Simulation summary

NiAs-type titanium monosulfide, Cl-for-S substitution (Cl_S), 1 out of 18 by SCAN+rVV10 → electronic DOS in a window of about ±0.4 eV centered on the Fermi energy 0.605 states/eV per atom
BaGaP2O8 (C2/m), Si substituting for P, 1 in 6 by HSE06 hybrid DFT → electronic DOS in a window of about ±0.4 eV centered on the Fermi energy 0.439 states/eV per atom
Ag₂Al₃ (#12) by mBEEF → electronic DOS in a window of about ±0.4 eV centered on the Fermi energy 0.320 states/eV per atom
InCoSb (#216), neutral In vacancy (V_In), supercell size: 24 atoms by DFT-LDA → electronic DOS in a window of about ±0.4 eV centered on the Fermi energy 0.918 states/eV per atom
Ir₆Cu₆Al₁₁Ga (#1), close dopant pair by r2SCAN meta-GGA → electronic DOS in a window of about ±0.4 eV centered on the Fermi energy 0.087 states/eV per atom
CaZnSi (#194) by HISS → electronic DOS in a window of about ±0.4 eV centered on the Fermi energy 0.152 states/eV per atom
Y₄Zn₃Al (#47), neutral C in an interstitial position (Cᵢ), supercell size: 32 atoms by HSE06 hybrid DFT → electronic DOS in a window of about ±0.4 eV centered on the Fermi energy 0.580 states/eV per atom
BaMgAg (#139), neutral Mg vacancy (V_Mg), supercell size: 30 atoms by HSE03 → electronic DOS in a window of about ±0.4 eV centered on the Fermi energy 0.674 states/eV per atom
Sr₂Ir₃AuGa₄ (#21) by HSE06 hybrid DFT → electronic DOS in a window of about ±0.4 eV centered on the Fermi energy 0.382 states/eV per atom
TlSe-type InGaSe₂ (#140) by r2SCAN meta-GGA → electronic DOS in a window of about ±0.4 eV centered on the Fermi energy 0.121 states/eV per atom
Sr3Pd4Bi2Sb2 (P-3m1) by r2SCAN meta-GGA → electronic DOS in a window of about ±0.4 eV centered on the Fermi energy 0.323 states/eV per atom
gamma′-trinickel aluminide, Pt-for-Ni substitution (Pt_Ni), 1 out of 24 by DFT (PBEsol) → electronic DOS in a window of about ±0.4 eV centered on the Fermi energy 0.948 states/eV per atom, spin polarization ratio near the Fermi energy -23.91 %, total magnetization of the cell 5.468 Bohr magnetons, maximum atom-resolved spin moment 0.290 Bohr magnetons
Ag₃GaTe₄ (#121) by HSE06 hybrid DFT → electronic DOS in a window of about ±0.4 eV centered on the Fermi energy 0.529 states/eV per atom
Sc₈As₃Te₃Se (#166), neutral antisite Se on the As sublattice (Se_As), supercell size: 30 atoms by DFT (PBEsol) → electronic DOS in a window of about ±0.4 eV centered on the Fermi energy 0.545 states/eV per atom
Ba₄ScBi₃O₁₂ (#229), neutral antisite Sc on the Bi sublattice (Sc_Bi), supercell size: 40 atoms by r2SCAN meta-GGA → electronic DOS in a window of about ±0.4 eV centered on the Fermi energy 0.067 states/eV per atom
CrPd₁₂Bi₃ (#123) by r2SCAN+rVV10 → electronic DOS in a window of about ±0.4 eV centered on the Fermi energy 0.577 states/eV per atom, spin polarization ratio near the Fermi energy 29.11 %, maximum atom-resolved spin moment 3.670 Bohr magnetons